DFT results

ωB97M-V/SMD//B3LYP-D4 gives the first intermediate in the aqueous cleavage of the Si-O bond of Si(NH2)2(OH)-OSiH3 (a cluster model of silicon oxynitride) by water (helped by H3PO4) (3 further explicit waters, etchant at 1 mol/L, associative path; at this point: adduct) a Si-O Wiberg bond order (bond to the leaving group) of 0.67, an intrinsic atomic orbital charge on the central Si of 1.80 e and an intrinsic atomic orbital charge on the leaving O of -1.02 e.
rev-vdW-DF2 gives *RhI2 → *RhI + *I on the Al/Rh-terminated RhAl(110) facet a Rh-I distance in the transition state (breaking bond) of 3.45 Å, a magnitude of the transition state's imaginary frequency (rigid slab) of 39 cm-1, a net Bader charge on the adsorbate in the transition state of -1.45 e and a zero-point correction to the forward barrier of -0.01 eV.
HSE06 (as a correction to r²SCAN forces) predicts that zinc-blende AlAs in F-43m, no. 216 has a lattice constant a of 5.676 Å. When it is measured, a = 5.661 Å (zincblende, 298 K).
transition-state theory on ωB97M-V//r²SCAN+rVV10 with a CCSD(T) cluster correction gives the reaction BCl3(g) + H* → BCl2* + HCl(g) (exchange with a surface group; the two bonds swap partners) at a surface Si atom at a step's edge on H-covered Si(001)-2×1 with unrebonded SB steps (4.73 nm² simulation cell) (remark: not checked against measurements) a log10 of the rate of crossing the barrier in s⁻¹ (from the gas at 1 Torr, per free site, 400 °C) of -12.2, a log10 of the rate of crossing the barrier in s⁻¹ (from the gas at 1 Torr, per free site, 600 °C) of -8.9, a log10 of the rate of crossing the barrier in s⁻¹ (from the gas at 1 Torr, per free site, 800 °C) of -6.8, a log10 of the rate of crossing the barrier in s⁻¹ (from the gas at 1 Torr, per free site, 1000 °C) of -5.3, a log10 of the rate constant of crossing the barrier in s⁻¹ (from the adsorbed state, 400 °C) of -4.1 and a log10 of the rate constant of crossing the barrier in s⁻¹ (from the adsorbed state, 600 °C) of -0.4.
ωB97M-V//ωB97X-D3(BJ) gives the gas-phase DI channel e⁻ + WO2(NH2)2 → 2e⁻ + WO(NH2)2⁺ + O (remark: not checked against measurements) a thermochemical threshold energy at 0 K of 14.20 eV.
HISS gives Ir at an interstitial site (Ir_i) in zinc-blende GaAs (net spin moment: 1 μB for charge 0, 0 μB for charge -1) (remark: such values missed their lab check) a vertical emission energy if radiative (electron capture at charge 0) of 0.10 eV, a vertical photoionization energy (electron release from charge -1) of 0.62 eV, a vertical emission energy if radiative (hole capture at charge -1) of 1.10 eV and a vertical photoionization energy (hole release from charge 0) of 1.62 eV.
r²SCAN+rVV10 predicts that Bi(OtBu)3 adsorbed on bare Cu(111) (non-dissociative adsorption, θ = 0.67 nm⁻²) has a deformation energy of the surface of 0.35 eV, a deformation energy of the adsorbate of 2.67 eV, an interaction energy of the deformed adsorbate and surface of -5.71 eV and a nonlocal dispersion term of the adsorption energy of -1.27 eV.
HSE06 predicts that the N–vacancy complex (N_C–V_C) in 4H-SiC (4H host, one h and one k site of the C sublattice, 0 charge state, spin-1/2, near-Cs symmetry) has a net spin on all the C atoms of 0.35 electrons, a net spin on all the N atoms of -0.01 electrons and a net spin on all the Si atoms of 0.65 electrons.